Relaxed structures from a DFT study of interstitial O near the interface of amorphous La2O3 on amorphous SiO2

They can include metastable forms and reference structures, such as a clean host or a free molecule. Learned potentials proposed many of the starting structures, and made any amorphous part.

A periodic cell (La36O125Si35, charge -2), relaxed in r2SCAN:
196
Lattice="11 0 0 0 11 0 0 0 26.0342" pbc="T T T"
Si 1.335 3.962 0.066
La 4.904 10.452 0.136
O 5.666 8.098 0.246
O 0.933 8.269 0.35
La 1.336 0.94 0.445
O 7.4 10.845 0.596
O 9.971 0.476 0.757
La 8.696 3.062 0.779
O 2.695 3.392 0.818
O 0.086 3.337 0.877
La 10.296 6.538 0.989
O 2.989 10.529 1.077
La 2.808 7.073 1.429
O 6.12 3.285 1.515
O 8.758 4.998 2.227
O 5.366 10.61 2.433
O 9.441 8.295 2.54
La 7.179 8.984 2.609
O 0.838 6.288 2.695
O 1.302 1.1 2.841
O 8.612 2.077 2.815
La 6.441 5.301 2.882
O 4.067 5.652 2.884
La 10.102 0.072 3.212
O 3.145 8.383 3.276
La 6.382 1.527 3.43
La 2.643 3.795 3.358
La 3.062 10.681 3.52
O 4.051 2.196 4.083
O 6.442 7.411 4.13
La 9.541 3.855 4.292
O 7.966 10.348 4.284
La 10.858 7.57 4.391
O 6.896 3.932 4.561
O 0.541 9.879 4.645
O 0.905 3.719 4.937
O 10.112 1.598 5.003
La 4.007 7.124 4.957
O 3.566 4.856 5.585
O 9.636 5.829 5.623
O 6.35 1.325 5.76
La 1.215 1.517 5.874
O 1.741 7.32 5.947
O 2.985 10.787 5.989
La 5.229 3.298 6.19
La 7.499 8.342 6.339
La 8.499 0.769 6.398
La 1.494 5.136 6.822
O 5.151 8.135 6.845
O 9.768 8.748 7.003
La 1.165 9.387 6.971
O 8.75 2.923 7.533
O 10.748 0.468 7.748
O 1.625 2.836 7.725
La 4.747 10.438 7.681
O 7.351 10.252 7.8
La 8.696 5.386 7.851
O 6.151 4.551 8.101
O 4.944 1.808 8.303
O 7.481 7.25 8.392
O 10.899 5.209 8.6
O 2.658 9.775 8.633
O 2.936 5.404 8.852
La 5.152 6.713 8.903
La 10.627 2.637 9.115
La 9.364 9.778 9.127
La 7.021 2.614 9.189
La 3.252 2.988 9.396
O 5.063 9.071 9.83
O 8.962 1.183 10.055
O 8.519 4.278 10.118
La 1.187 6.028 10.423
O 0.052 8.482 10.497
O 1.181 3.618 10.714
La 2.844 9.722 10.841
O 2.655 1.177 10.886
O 6.088 6.483 11.188
O 3.056 7.274 11.336
O 8.505 9.75 11.431
O 6.509 2.322 11.563
O 4.165 3.761 11.587
La 6.372 8.781 11.618
La 8.015 5.245 12.039
La 8.533 1.063 12.233
Si 5.404 3.116 12.434
O 4.873 10.483 12.419
La 2.006 2.506 12.54
O 10.664 6.166 12.632
La 10.279 8.672 12.635
La 4.241 6.051 12.779
O 10.982 1.421 13.02
O 1.522 9.712 13.066
O 6.048 4.364 13.222
O 8.824 3.306 13.258
O 1.933 4.935 13.285
O 4.632 2.025 13.415
O 8.19 7.529 13.357
Si 4.763 0.416 13.698
Si 0.554 5.55 13.839
O 5.673 7.697 13.902
O 9.514 10.633 14.061
O 3.369 0.142 14.492
Si 10.598 0.75 14.453
Si 2.049 10.185 14.495
O 6.129 0.267 14.61
Si 7.132 7.695 14.574
Si 9.429 3.445 14.731
O 10.691 4.485 14.734
O 0.928 6.8 14.895
O 0.901 0.108 15.226
O 9.945 2.006 15.319
O 3.512 6.346 15.419
O 2.483 8.874 15.368
O 7.381 9.074 15.429
O 8.242 4.014 15.714
O 7.411 6.53 15.686
Si 2.2 7.339 15.722
Si 6.733 10.463 15.885
O 5.618 4.728 16.197
Si 7.223 5.09 16.352
Si 4.219 5.413 16.594
O 7.828 0.367 16.676
O 5.489 10.216 16.902
O 3.09 4.31 16.968
O 2.058 7.308 17.346
O 0.962 2.879 17.733
O 4.463 6.41 17.852
Si 8.281 1.135 18.013
O 7.579 5.145 17.954
O 9.889 1.315 18.13
O 7.56 2.576 18.172
Si 2.36 3.544 18.187
Si 3.307 7.43 18.385
Si 5.176 9.874 18.438
O 3.888 8.915 18.5
O 3.392 2.392 18.645
Si 10.743 2.543 18.751
O 9.752 3.824 18.892
Si 8.129 3.931 18.87
O 6.487 9.15 19.104
O 4.813 0.233 19.247
O 7.831 0.344 19.337
O 1.929 4.551 19.395
Si 3.761 1.319 19.793
O 2.832 6.96 19.83
Si 7.578 9.929 20.028
O 0.358 2.18 20.214
O 9.025 9.223 20.25
O 2.426 0.552 20.289
O 7.624 4.064 20.398
Si 2.495 5.553 20.534
O 4.416 2.183 21
O 3.856 4.845 21.037
Si 1.093 1.027 21.097
O 0.286 8.207 21.23
O 0.045 10.809 21.168
Si 10.233 9.429 21.341
O 6.824 10.197 21.42
O 1.487 5.949 21.749
Si 4.399 3.565 21.847
Si 7.456 3.826 21.984
O 2.824 8.133 22.235
Si 1.312 7.501 22.277
O 5.877 3.9 22.352
O 1.609 1.599 22.517
O 7.997 2.361 22.45
O 8.17 4.996 22.812
O 9.508 9.469 22.767
Si 6.257 10.158 22.902
O 4.706 9.741 23.035
O 3.473 3.396 23.156
Si 3.842 8.422 23.444
O 6.309 0.625 23.575
Si 2.434 2.264 23.762
O 4.892 7.25 23.777
O 0.804 7.784 23.777
O 7.125 9.114 23.772
Si 7.535 1.68 23.869
O 8.912 7.176 23.93
Si 8.704 8.753 23.951
Si 8.285 5.711 24.268
O 8.751 0.83 24.527
O 1.341 3.084 24.652
O 0.947 10.379 24.694
O 3.347 1.4 24.766
O 3.025 8.714 24.82
O 7.004 2.775 24.887
O 6.817 5.962 24.947
Si 1.319 8.873 24.957
O 9.204 4.99 25.326
Si 5.479 6.845 25.271
O 9.165 9.32 25.385
La 4.854 3.518 25.748
O 4.469 5.793 25.946
Si 8.816 10.854 25.878
O 1.335 5.54 25.972

A periodic cell (La36O125Si35), relaxed in r2SCAN:
196
Lattice="11 0 0 0 11 0 0 0 26.0342" pbc="T T T"
O 4.602 5.727 0.028
Si 1.367 3.878 0.051
La 4.906 10.407 0.11
O 5.72 8.07 0.278
O 0.958 8.173 0.359
La 1.351 0.856 0.482
O 7.417 10.799 0.593
La 8.724 2.964 0.739
O 9.986 0.406 0.799
O 2.73 3.316 0.809
O 0.121 3.3 0.912
La 10.339 6.413 0.887
O 3.015 10.444 1.143
La 2.836 6.997 1.398
O 6.102 3.192 1.496
O 8.762 4.951 2.16
O 9.543 8.264 2.541
La 7.263 8.919 2.492
O 5.382 10.503 2.459
O 0.925 6.075 2.578
La 6.431 5.245 2.748
O 8.602 1.997 2.8
O 1.316 0.945 2.942
O 4.089 5.647 2.929
La 10.065 0.003 3.268
La 2.639 3.76 3.309
La 6.361 1.481 3.377
O 2.805 8.26 3.402
La 3.107 10.588 3.536
O 6.42 7.398 4.005
O 4.082 2.186 4.062
La 9.58 3.865 4.199
La 0.195 7.549 4.192
O 7.955 10.205 4.375
O 6.941 3.9 4.49
O 0.425 9.819 4.844
O 0.908 3.623 4.856
O 10.042 1.593 5.013
La 4.053 7.054 4.974
O 3.483 4.815 5.57
O 9.986 5.772 5.62
O 6.21 1.266 5.769
La 1.151 1.469 5.845
O 1.815 7.316 6.032
La 5.245 3.372 6.073
La 7.386 8.471 6.113
O 2.903 10.821 6.169
La 8.403 0.963 6.439
La 1.361 5.112 6.717
O 5.174 8.494 6.668
La 1.298 9.336 7.082
O 6.168 6.105 7.283
O 8.742 3.071 7.567
La 4.874 10.632 7.646
O 10.637 0.207 7.731
O 1.496 2.825 7.73
La 8.768 5.629 7.748
O 7.383 10.29 7.676
O 9.019 7.973 7.774
O 6.258 4.814 8.003
O 5.013 2.094 8.277
O 10.87 5.243 8.603
O 2.895 9.162 8.656
O 2.842 5.515 8.844
La 4.584 7.183 9.004
La 10.587 2.801 9.167
La 9.31 9.841 9.181
La 7.06 2.871 9.27
La 3.189 3.107 9.335
O 5.244 9.35 9.829
O 8.856 1.379 10.058
O 8.471 4.559 10.099
La 1.123 6.154 10.403
O 0.16 8.682 10.556
O 2.542 1.243 10.733
O 1.139 3.743 10.712
La 2.745 9.844 10.868
O 6.06 6.696 11.104
O 3.149 7.383 11.169
O 4.143 3.814 11.525
O 8.509 9.855 11.458
O 6.497 2.393 11.581
La 6.344 8.937 11.731
La 7.982 5.408 12.091
La 8.515 1.173 12.274
Si 5.366 3.19 12.412
La 1.986 2.609 12.499
O 4.714 10.557 12.466
O 10.657 6.29 12.614
La 10.284 8.792 12.694
La 4.239 6.145 12.754
O 0.015 1.492 13.028
O 1.565 9.789 13.098
O 8.831 3.423 13.227
O 5.993 4.471 13.165
O 1.936 5.064 13.196
O 4.582 2.114 13.399
O 8.18 7.61 13.374
Si 4.703 0.509 13.74
Si 0.563 5.656 13.806
O 5.669 7.715 13.917
O 9.504 10.732 14.051
Si 10.602 0.833 14.467
O 3.336 0.267 14.583
O 6.105 0.343 14.589
Si 7.125 7.754 14.607
Si 2.053 10.258 14.551
Si 9.442 3.546 14.708
O 10.73 4.554 14.678
O 0.945 6.888 14.868
O 0.864 0.146 15.255
O 9.935 2.099 15.293
O 3.508 6.382 15.405
O 2.503 8.935 15.393
O 7.364 9.163 15.391
O 8.265 4.123 15.685
O 7.416 6.613 15.729
Si 2.215 7.392 15.734
Si 6.706 10.537 15.882
O 5.633 4.78 16.167
Si 7.229 5.156 16.372
Si 4.221 5.437 16.578
O 7.81 0.418 16.674
O 3.101 4.321 16.939
O 5.459 10.255 16.877
O 2.066 7.332 17.351
O 0.961 2.91 17.728
O 4.466 6.422 17.841
Si 8.284 1.157 18.024
O 7.579 5.166 17.969
O 9.892 1.344 18.113
O 7.558 2.596 18.169
Si 2.377 3.55 18.165
Si 3.318 7.44 18.395
Si 5.182 9.89 18.421
O 3.903 8.924 18.5
O 3.404 2.387 18.608
Si 10.748 2.564 18.752
O 9.748 3.837 18.915
Si 8.124 3.943 18.881
O 6.514 9.169 19.047
O 4.833 0.242 19.242
O 7.859 0.351 19.349
O 1.976 4.55 19.386
Si 3.76 1.318 19.765
O 2.861 6.956 19.842
Si 7.594 9.919 20.008
O 2.425 0.542 20.245
O 0.369 2.185 20.211
O 9.034 9.202 20.245
O 7.592 4.045 20.404
Si 2.516 5.544 20.539
O 4.393 2.177 20.989
Si 1.099 1.007 21.066
O 3.858 4.839 21.096
O 0.038 10.802 21.141
O 0.328 8.207 21.226
Si 10.253 9.411 21.322
O 6.818 10.137 21.402
O 1.488 5.931 21.741
Si 4.389 3.533 21.866
Si 7.445 3.791 21.986
Si 1.335 7.478 22.272
O 2.863 8.077 22.268
O 5.871 3.839 22.394
O 1.629 1.522 22.508
O 8.011 2.331 22.454
O 8.158 4.975 22.8
O 9.552 9.427 22.767
Si 6.303 10.072 22.901
O 4.755 9.661 23.109
O 3.477 3.321 23.19
Si 3.875 8.344 23.482
O 6.378 0.531 23.595
O 7.175 9.002 23.74
Si 2.442 2.163 23.762
O 4.902 7.156 23.845
O 0.825 7.757 23.779
Si 7.57 1.626 23.862
Si 8.761 8.688 23.941
O 9.015 7.112 23.976
Si 8.338 5.655 24.255
O 8.803 0.82 24.56
O 1.339 2.95 24.677
O 3.364 1.304 24.776
O 0.975 10.324 24.764
O 7.019 2.708 24.891
O 3.051 8.652 24.86
O 6.906 5.949 24.994
Si 1.344 8.809 24.974
O 9.255 4.874 25.279
Si 5.552 6.797 25.318
O 9.184 9.277 25.383
La 4.871 3.445 25.674
O 1.4 5.453 25.9
Si 8.845 10.806 25.881

A periodic cell (La36O125Si35), relaxed in r2SCAN:
196
Lattice="11 0 0 0 11 0 0 0 26.0342" pbc="T T T"
Si 1.374 3.866 0.051
La 4.924 10.394 0.077
O 5.707 8.045 0.256
O 0.959 8.164 0.353
La 1.361 0.837 0.479
O 7.427 10.796 0.588
La 8.736 2.95 0.746
O 9.994 0.401 0.792
O 2.742 3.309 0.802
O 0.133 3.292 0.924
La 10.356 6.391 0.894
O 3.04 10.426 1.113
La 2.854 7 1.369
O 6.111 3.189 1.506
O 8.792 4.925 2.182
O 5.403 10.465 2.439
O 9.557 8.242 2.542
La 7.274 8.881 2.457
O 0.964 6.04 2.57
O 8.633 1.978 2.813
La 6.473 5.201 2.824
O 1.317 0.874 2.935
O 4.13 5.676 2.89
La 2.691 3.795 3.282
La 10.074 10.964 3.267
La 6.397 1.451 3.37
O 2.794 8.253 3.39
La 3.162 10.571 3.501
O 6.465 7.393 4.037
O 4.033 2.127 4.076
La 9.666 3.83 4.187
La 0.246 7.527 4.19
O 7.959 10.194 4.323
O 6.909 3.821 4.514
O 0.979 3.59 4.829
O 0.371 9.786 4.903
O 10.105 1.568 5.022
La 4.077 7.072 4.958
O 3.551 4.854 5.519
O 10.068 5.742 5.59
O 6.254 1.202 5.719
La 1.252 1.422 5.768
O 1.852 7.301 6.032
La 5.154 3.22 6.104
La 7.505 8.501 6.072
O 2.974 10.685 6.118
La 8.432 1.004 6.439
La 1.449 5.081 6.722
O 5.358 8.157 6.843
La 1.314 9.308 7.099
O 1.72 2.775 7.642
O 8.894 3.038 7.599
O 6.53 4.69 7.588
O 7.457 10.271 7.639
La 8.923 5.598 7.75
O 9.1 7.96 7.747
La 4.924 10.51 7.71
O 10.718 0.271 7.794
O 5.085 1.865 8.305
O 5.337 4.721 8.448
O 10.923 5.119 8.588
O 2.933 9.158 8.653
O 2.745 5.536 8.874
La 10.757 2.583 9.069
La 4.537 7.115 9.112
La 7.09 2.926 9.242
La 9.336 9.847 9.2
La 3.349 3.115 9.324
O 5.275 9.34 9.845
O 8.929 1.393 10.072
O 8.324 4.745 10.052
La 1.109 6.044 10.444
O 0.165 8.767 10.556
O 2.544 1.221 10.694
O 1.178 3.677 10.674
La 2.692 9.841 10.869
O 5.993 6.726 11.192
O 3.11 7.356 11.176
O 8.502 9.864 11.444
O 6.503 2.45 11.575
O 4.117 3.824 11.571
La 6.329 8.968 11.773
La 7.939 5.436 12.108
La 8.527 1.202 12.259
Si 5.363 3.207 12.433
La 1.997 2.585 12.47
O 4.662 10.553 12.472
O 10.598 6.297 12.637
La 10.268 8.806 12.697
La 4.216 6.16 12.804
O 0.015 1.494 13.035
O 1.55 9.795 13.111
O 8.829 3.442 13.227
O 5.968 4.485 13.208
O 1.876 5.066 13.166
O 4.596 2.105 13.406
O 8.145 7.648 13.379
Si 4.683 0.501 13.749
Si 0.522 5.661 13.816
O 5.641 7.74 13.971
O 9.489 10.74 14.046
Si 10.59 0.835 14.47
O 3.316 0.278 14.599
O 6.089 0.304 14.584
Si 7.11 7.764 14.632
Si 2.037 10.263 14.565
Si 9.425 3.549 14.715
O 10.701 4.572 14.713
O 0.928 6.895 14.868
O 0.842 0.141 15.27
O 9.92 2.101 15.292
O 3.48 6.375 15.417
O 2.491 8.937 15.401
O 7.368 9.154 15.445
O 8.235 4.098 15.694
O 7.423 6.597 15.72
Si 2.192 7.396 15.742
Si 6.691 10.531 15.895
O 5.616 4.785 16.18
Si 7.215 5.148 16.376
Si 4.204 5.438 16.591
O 7.785 0.434 16.675
O 5.439 10.262 16.889
O 3.089 4.32 16.955
O 2.045 7.337 17.36
O 0.951 2.904 17.739
O 4.451 6.432 17.846
Si 8.267 1.161 18.028
O 7.569 5.167 17.973
O 9.876 1.346 18.113
O 7.54 2.598 18.186
Si 2.368 3.541 18.176
Si 3.3 7.444 18.402
Si 5.168 9.888 18.431
O 3.885 8.927 18.516
O 3.397 2.377 18.611
Si 10.734 2.56 18.759
O 9.737 3.836 18.924
Si 8.113 3.946 18.888
O 6.502 9.162 19.049
O 4.828 0.237 19.261
O 7.849 0.344 19.349
O 1.971 4.533 19.405
Si 3.752 1.314 19.773
O 2.844 6.948 19.845
Si 7.587 9.912 20.005
O 2.414 0.538 20.249
O 0.351 2.174 20.218
O 9.028 9.196 20.239
O 7.581 4.054 20.41
Si 2.513 5.537 20.547
O 4.383 2.177 20.996
Si 1.088 1 21.071
O 3.862 4.842 21.101
O 0.318 8.194 21.218
O 0.032 10.791 21.151
Si 10.244 9.399 21.319
O 6.817 10.127 21.404
O 1.488 5.923 21.751
Si 4.385 3.533 21.873
Si 7.44 3.785 21.99
Si 1.328 7.474 22.266
O 2.851 8.088 22.255
O 8.009 2.323 22.449
O 5.868 3.829 22.407
O 1.623 1.518 22.511
O 8.162 4.961 22.808
O 9.54 9.404 22.763
Si 6.298 10.073 22.899
O 4.747 9.672 23.105
O 3.467 3.324 23.193
Si 3.871 8.345 23.463
O 6.377 0.533 23.594
Si 2.443 2.156 23.763
O 4.915 7.166 23.802
O 0.817 7.751 23.772
O 7.166 9.01 23.752
Si 7.578 1.62 23.86
Si 8.75 8.679 23.945
O 8.989 7.102 23.993
Si 8.325 5.64 24.265
O 8.811 0.807 24.547
O 1.335 2.931 24.684
O 3.372 1.297 24.769
O 3.05 8.632 24.846
O 0.979 10.315 24.758
O 7.036 2.7 24.896
O 6.879 5.911 24.986
Si 1.343 8.798 24.966
O 9.243 4.867 25.296
Si 5.532 6.781 25.284
O 9.187 9.269 25.383
La 4.889 3.446 25.671
O 1.397 5.44 25.89
Si 8.854 10.801 25.873
O 4.543 5.721 25.986

A periodic cell (La36O125Si35), relaxed in r2SCAN:
196
Lattice="11 0 0 0 11 0 0 0 26.0342" pbc="T T T"
Si 1.359 3.871 0.057
La 4.882 10.442 0.056
O 5.712 8.087 0.242
O 0.938 8.173 0.346
La 1.332 0.847 0.486
O 7.394 10.849 0.543
O 9.96 0.425 0.807
La 8.707 2.966 0.758
O 2.729 3.328 0.815
O 0.114 3.287 0.914
La 10.327 6.406 0.887
O 3.006 10.43 1.103
La 2.818 6.99 1.361
O 6.108 3.236 1.522
O 8.78 4.957 2.175
La 7.254 8.96 2.395
O 5.385 10.543 2.422
O 0.917 6.05 2.56
O 9.532 8.269 2.581
O 8.606 2.037 2.841
La 6.476 5.272 2.803
O 4.106 5.673 2.896
O 1.31 0.907 2.951
La 10.05 0.029 3.29
La 2.699 3.757 3.312
La 6.361 1.497 3.421
O 2.745 8.242 3.374
La 3.152 10.58 3.498
O 6.424 7.491 3.933
O 4.054 2.135 4.097
La 9.652 3.878 4.202
La 0.25 7.553 4.175
O 7.924 10.293 4.299
O 6.906 3.987 4.58
O 0.967 3.611 4.851
La 4.071 7.041 4.905
O 0.292 9.808 4.926
O 10.084 1.627 5.054
O 3.543 4.833 5.532
O 10.028 5.777 5.615
O 6.275 1.344 5.777
La 1.232 1.435 5.815
O 1.878 7.316 6.032
La 7.66 8.56 5.983
O 2.969 10.655 6.008
La 5.249 3.38 6.189
La 8.429 1.056 6.489
La 1.432 5.102 6.723
O 5.328 8.228 6.769
O 6.017 6.917 6.922
La 1.273 9.314 7.081
O 8.664 3.179 7.571
O 9.273 8.039 7.64
O 7.479 10.234 7.606
O 1.637 2.802 7.68
La 4.876 10.544 7.717
O 10.678 0.343 7.762
La 8.875 5.682 7.763
O 5.016 1.749 8.374
O 5.557 4.504 8.423
O 10.874 5.183 8.564
O 2.828 9.631 8.637
O 2.76 5.505 8.842
La 10.666 2.711 9.09
La 4.751 6.733 9.13
La 9.384 9.87 9.177
La 6.989 2.932 9.307
La 3.321 3.079 9.331
O 5.245 9.148 9.783
O 8.945 1.382 10.062
O 8.376 4.737 10.052
La 1.134 6.08 10.447
O 0.148 8.637 10.526
O 1.149 3.675 10.667
O 2.618 1.229 10.803
La 2.81 9.826 10.864
O 6.057 6.604 11.185
O 3.151 7.272 11.16
O 8.515 9.836 11.408
O 6.533 2.444 11.629
O 4.151 3.825 11.571
La 6.357 8.894 11.693
La 7.986 5.383 12.134
La 8.54 1.156 12.254
O 4.793 10.559 12.422
La 1.997 2.575 12.491
Si 5.375 3.202 12.462
O 10.62 6.264 12.652
La 10.284 8.767 12.67
La 4.221 6.131 12.834
O 0.017 1.453 13.018
O 1.566 9.726 13.088
O 8.856 3.392 13.232
O 1.905 5.053 13.183
O 5.978 4.47 13.252
O 4.599 2.092 13.415
O 8.159 7.63 13.356
Si 4.734 0.483 13.719
Si 0.544 5.631 13.831
O 5.655 7.748 13.929
O 9.51 10.694 14.042
O 3.355 0.206 14.531
Si 10.61 0.794 14.457
Si 2.061 10.214 14.531
O 6.121 0.31 14.59
Si 7.118 7.758 14.604
Si 9.45 3.505 14.72
O 10.731 4.524 14.712
O 0.941 6.856 14.894
O 0.882 0.114 15.236
O 9.946 2.056 15.294
O 3.505 6.357 15.431
O 2.506 8.904 15.396
O 7.372 9.135 15.439
O 8.26 4.075 15.687
O 7.42 6.57 15.678
Si 2.208 7.368 15.755
Si 6.707 10.519 15.894
O 5.634 4.759 16.194
Si 7.235 5.13 16.359
Si 4.225 5.417 16.605
O 7.801 0.411 16.69
O 5.445 10.255 16.878
O 3.103 4.305 16.963
O 2.064 7.318 17.372
O 0.963 2.887 17.742
O 4.47 6.412 17.86
Si 8.276 1.155 18.036
O 7.603 5.168 17.954
O 9.886 1.334 18.128
O 7.558 2.598 18.181
Si 2.372 3.538 18.186
Si 3.321 7.429 18.41
Si 5.178 9.883 18.421
O 3.901 8.914 18.512
O 3.403 2.385 18.642
Si 10.748 2.55 18.765
O 9.755 3.829 18.925
Si 8.132 3.949 18.879
O 6.518 9.164 19.032
O 4.832 0.231 19.252
O 7.847 0.355 19.364
O 1.956 4.545 19.396
Si 3.762 1.304 19.786
O 2.866 6.943 19.857
Si 7.588 9.913 20.003
O 0.369 2.172 20.225
O 9.031 9.204 20.24
O 2.425 0.526 20.261
O 7.595 4.074 20.399
Si 2.509 5.532 20.548
O 4.4 2.154 21.015
Si 1.1 0.996 21.081
O 3.845 4.813 21.097
O 0.314 8.196 21.214
O 0.038 10.793 21.162
Si 10.244 9.403 21.323
O 6.8 10.108 21.394
O 1.49 5.931 21.754
Si 4.392 3.52 21.877
Si 7.446 3.814 21.98
Si 1.327 7.483 22.264
O 2.847 8.107 22.253
O 8.017 2.358 22.45
O 5.873 3.851 22.39
O 1.637 1.516 22.519
O 8.155 4.999 22.798
O 9.539 9.408 22.766
Si 6.297 10.078 22.895
O 4.743 9.69 23.118
O 3.489 3.313 23.209
Si 3.861 8.363 23.465
O 6.39 0.545 23.569
O 7.162 9.01 23.744
Si 2.45 2.155 23.774
O 4.899 7.179 23.806
O 0.813 7.762 23.768
Si 7.574 1.645 23.852
O 8.998 7.118 24.025
Si 8.746 8.693 23.951
Si 8.317 5.656 24.266
O 8.819 0.845 24.537
O 1.342 2.936 24.688
O 3.37 1.293 24.788
O 3.036 8.652 24.845
O 0.956 10.328 24.759
O 7.01 2.709 24.894
O 6.872 5.936 24.983
Si 1.328 8.812 24.964
O 9.224 4.867 25.293
Si 5.529 6.813 25.287
O 9.168 9.301 25.387
La 4.881 3.477 25.695
O 1.374 5.445 25.887
Si 8.835 10.838 25.86
O 4.55 5.755 26.006

A periodic cell (La36O125Si35, charge +1, net moment 1 μB), relaxed in r2SCAN:
196
Lattice="11 0 0 0 11 0 0 0 26.0342" pbc="T T T"
La 4.952 10.4 0.042
Si 1.388 3.856 0.061
O 5.724 8.048 0.268
O 0.963 8.16 0.351
La 1.376 0.822 0.468
O 7.443 10.793 0.585
La 8.753 2.937 0.738
O 10.005 0.402 0.797
O 2.76 3.301 0.808
O 0.149 3.293 0.946
La 10.379 6.377 0.876
O 3.073 10.423 1.101
La 2.866 7.025 1.36
O 6.11 3.187 1.515
O 8.807 4.928 2.181
O 5.433 10.482 2.439
La 7.29 8.898 2.455
O 0.981 6.045 2.573
O 9.586 8.293 2.586
O 8.639 1.967 2.824
La 6.483 5.209 2.796
O 4.147 5.704 2.902
O 1.317 0.822 2.955
La 2.715 3.836 3.263
La 10.082 10.954 3.263
La 6.405 1.475 3.369
O 2.786 8.267 3.401
La 3.212 10.571 3.465
O 6.488 7.398 4.032
O 4.01 2.143 4.11
La 9.684 3.839 4.171
La 0.257 7.521 4.192
O 7.974 10.206 4.357
O 6.898 3.812 4.502
O 0.999 3.62 4.807
O 10.143 1.581 5.018
La 4.101 7.09 4.952
O 0.347 9.774 5.011
O 3.568 4.886 5.537
O 10.074 5.75 5.591
La 1.302 1.458 5.699
O 6.229 1.169 5.76
La 5.165 3.25 6.099
O 1.866 7.332 6.075
La 7.543 8.465 6.066
O 3.017 10.675 6.091
La 8.459 0.977 6.407
La 1.459 5.089 6.724
O 5.4 8.14 6.835
La 1.366 9.356 7.068
O 1.74 2.767 7.617
O 8.893 3.007 7.597
O 6.531 4.713 7.604
La 4.998 10.593 7.552
O 7.47 10.271 7.655
O 10.745 0.248 7.814
La 8.933 5.581 7.757
O 9.09 7.938 7.79
O 5.082 1.859 8.303
O 5.336 4.684 8.46
O 10.934 5.096 8.59
O 3.104 9.168 8.661
O 2.754 5.516 8.876
La 10.77 2.547 9.05
La 4.536 7.026 9.08
La 7.104 2.907 9.235
La 9.362 9.844 9.203
La 3.342 3.071 9.33
O 4.986 9.405 9.807
O 8.942 1.386 10.084
O 8.317 4.739 10.055
La 1.107 5.996 10.465
O 0.205 8.848 10.577
O 2.508 1.206 10.72
O 1.173 3.657 10.673
La 2.621 9.859 10.939
O 5.983 6.779 11.13
O 3.094 7.329 11.166
O 8.435 9.845 11.427
O 6.486 2.447 11.561
O 4.094 3.825 11.565
La 6.29 8.952 11.771
La 7.942 5.434 12.103
La 8.516 1.208 12.264
Si 5.349 3.209 12.417
La 1.977 2.594 12.495
O 4.651 10.544 12.478
O 10.567 6.311 12.643
La 10.236 8.816 12.711
La 4.18 6.155 12.807
O 0.008 1.486 13.042
O 1.849 5.086 13.139
O 1.522 9.78 13.144
O 8.824 3.448 13.213
O 5.955 4.5 13.172
O 8.099 7.674 13.348
O 4.584 2.107 13.393
Si 4.669 0.506 13.753
Si 0.501 5.674 13.817
O 5.617 7.777 13.921
O 9.478 10.735 14.039
Si 10.575 0.833 14.478
O 3.292 0.289 14.588
O 6.072 0.312 14.588
Si 7.077 7.78 14.617
Si 2.02 10.264 14.593
Si 9.411 3.553 14.709
O 10.697 4.567 14.702
O 0.919 6.904 14.865
O 0.821 0.143 15.287
O 9.893 2.101 15.284
O 3.468 6.375 15.409
O 2.486 8.941 15.42
O 7.34 9.16 15.435
O 8.219 4.113 15.672
O 7.379 6.596 15.685
Si 2.183 7.396 15.751
Si 6.674 10.54 15.903
O 5.598 4.779 16.165
Si 7.194 5.151 16.365
Si 4.188 5.432 16.589
O 7.777 0.435 16.676
O 3.071 4.316 16.947
O 5.423 10.268 16.893
O 2.037 7.327 17.364
O 0.941 2.904 17.742
O 4.442 6.427 17.84
Si 8.255 1.165 18.032
O 7.557 5.171 17.958
O 9.864 1.351 18.114
O 7.529 2.603 18.182
Si 2.36 3.535 18.176
Si 3.295 7.439 18.405
Si 5.16 9.887 18.438
O 3.879 8.922 18.511
O 3.394 2.373 18.604
Si 10.722 2.565 18.762
O 9.724 3.843 18.918
Si 8.101 3.953 18.883
O 6.499 9.163 19.046
O 4.819 0.232 19.272
O 7.836 0.347 19.352
O 1.975 4.527 19.408
Si 3.743 1.315 19.774
O 2.844 6.945 19.848
Si 7.586 9.909 20.002
O 2.403 0.546 20.249
O 0.337 2.181 20.223
O 9.031 9.2 20.233
O 7.57 4.061 20.408
Si 2.513 5.533 20.549
O 4.373 2.181 20.997
Si 1.078 1.007 21.073
O 3.864 4.847 21.111
O 0.331 8.203 21.214
O 0.023 10.798 21.162
Si 10.247 9.399 21.315
O 6.819 10.11 21.407
O 1.485 5.921 21.751
Si 4.383 3.534 21.875
Si 7.438 3.786 21.988
Si 1.334 7.473 22.261
O 2.864 8.076 22.263
O 8.011 2.325 22.449
O 5.867 3.823 22.416
O 1.619 1.524 22.514
O 8.159 4.959 22.814
O 9.543 9.386 22.761
Si 6.311 10.058 22.904
O 4.76 9.66 23.133
O 3.47 3.326 23.202
Si 3.881 8.329 23.472
O 6.395 0.518 23.602
Si 2.445 2.154 23.761
O 4.925 7.151 23.821
O 0.821 7.748 23.77
O 7.177 8.995 23.762
Si 7.589 1.615 23.858
Si 8.763 8.667 23.949
O 9.004 7.091 24.022
Si 8.334 5.628 24.272
O 8.829 0.812 24.55
O 1.34 2.919 24.7
O 3.378 1.293 24.766
O 0.991 10.31 24.763
O 7.045 2.686 24.906
O 3.056 8.616 24.855
O 6.893 5.898 25.009
Si 1.349 8.79 24.961
O 9.255 4.848 25.298
Si 5.549 6.778 25.301
O 9.206 9.268 25.384
La 4.9 3.449 25.651
O 1.413 5.433 25.901
Si 8.871 10.799 25.869
O 4.566 5.721 26.02
